First-principles data

[RPBE on rescaled r²SCAN geometries] NiAl (space group Pm-3m), free-standing 0.72 nm thick (100) film, 5 atomic layers, both faces Al-terminated (remark: a slightly lower magnetic state may exist): density of states at the Fermi level = 0.675 states/(eV atom)